First-principles data

| Formula | Symmetry | System | Functional | Remark | Result |
|---|---|---|---|---|---|
| single Pd adatom at an A-type step on Pd(111) | - | - | transition-state theory on PBEsol | the same calculation in r2SCAN+rVV10 missed its lab check on barriers; the prefactor is assumed, and may be tenfold off | rate constant k(25 °C) per path for descent of the step by the exchange mechanism 25000 s⁻¹; rate constant k(100 °C) per path for descent of the step by the exchange mechanism 950000 s⁻¹; rate constant k(250 °C) per path for descent of the step by the exchange mechanism 6.1e+07 s⁻¹; rate constant k(400 °C) per path for descent of the step by the exchange mechanism 6.1e+08 s⁻¹ |
| Si | Fd-3m | In dopant at an Si lattice site, 1/2⟨110⟩{001} Lomer edge dislocation,, Burgers vector 1/2⟨110⟩, line along ⟨110⟩, glide plane (001), core structure: 5/7 ring, one defect per 15.4 Å of line | dielectric-dependent r2SCAN hybrid on r2SCAN geometries | the same calculation in r2SCAN missed its lab check; the crystal between the cell's cores is strongly sheared | dislocation binding energy of the defect with charge -1, positive if attractive 1.53 eV |
| single gas-phase pair of neutral Sc and Hg atoms | - | zero of energy at infinitely separated atoms, lowest electronic state obtained | scalar-relativistic ωB97M-V | not checked against measurements | interaction energy at a separation of 1.3 Å 50.77 eV; interaction energy at a separation of 1.4 Å 34.98 eV; interaction energy at a separation of 1.5 Å 24.51 eV; interaction energy at a separation of 1.6 Å 17.25 eV; interaction energy at a separation of 1.8 Å 8.650 eV; interaction energy at a separation of 2 Å 4.394 eV |
| amorphous In-Zn oxide (In:Zn = 1:3) | - | H atom (neighbours Zn at 1.61 Å (which has 3 O), Zn at 1.92 Å (4 O); nearest O at 2.67 and 2.70 Å) at interstitial H (charge -1; as H on metal; nearest metals Zn at 1.6 Å, Zn at 1.9 Å, In at 2.7 Å, Zn at 2.9 Å and Zn at 2.9 Å) | LAK on r2SCAN geometries | such values missed their lab check, which had only other elements; a learned potential made the glass; usually not the lowest form at this charge; includes a lasting rearrangement of the glass | C_Q (e²qQ/h) of ²H 0.052 MHz; quadrupolar asymmetry 0.45 |
| Ge | Fd-3m | slip by 1/2[1-10] on (111), in the shuffle set | DFT-r2SCAN | - | Burgers vector magnitude of the slip 4.014 Å |
| Mo(110) (clean surface) | - | Cl atom (bonded to Si) of intact adsorbed Si(nPr)Cl3, areal coverage of 0.89 per square nanometer | r2SCAN on r2SCAN+rVV10 geometries | at best metastable, as a reacted form is lower | ground-state partial charge on Cl from Bader analysis -0.74 e |
| amorphous In-Ga-Zn oxide (In:Ga:Zn = 10:1:1) | - | H atom (neighbours Zn at 1.75 Å (which has 4 O), In at 2.23 Å (5 O); nearest O at 2.20 and 2.45 Å) with the most spin in its sphere at interstitial H (charge 0; as H on metal; nearest metals Zn at 1.7 Å, In at 2.2 Å, In at 2.8 Å, In at 3.0 Å and Ga at 3.2 Å) | HSE06 on r2SCAN geometries | a learned potential made the glass; the structure isn't a minimum in HSE06; this form is never the stable one in HSE06 | isotropic hyperfine constant A_iso of ¹H 885 MHz; ¹H A-tensor principal value (smallest by absolute value) 882 MHz; ¹H A-tensor principal value (middle by absolute value) 883 MHz; ¹H hyperfine coupling tensor principal component (largest in magnitude) 889 MHz |
| bare Ru(0001) slab | - | reaction SiMe2(nBu)(NMe2) → C8H20NSi* + H* (by C-H scission; SiMe2(nBu)(NMe2) = butyl(dimethylamino)dimethylsilane), in-plane cell area 1.01 nm², pressure of the gas 10 Pa | transition-state theory on rev-vdW-DF2//r2SCAN+rVV10 | this method missed its lab check on sticking probabilities; assumes that the H is carried off; crowded by its periodic images | log10 of the site-normalised net rate (s⁻¹) at 150 °C, parallel reactions not considered 4.3; log10 of the site-normalised net rate (s⁻¹) at 250 °C, parallel reactions not considered 4.3; log10 of the site-normalised net rate (s⁻¹) at 350 °C, parallel reactions not considered 4.2; log10 of the site-normalised net rate (s⁻¹) at 450 °C, parallel reactions not considered 4.1 |